With DFT (r2SCAN), we obtain for migration of the Nb_Au–V_Au pair in Au (Fm3̄m, No. 225) (path: the lowest for long-range travel) an E_mig of 1.44 eV.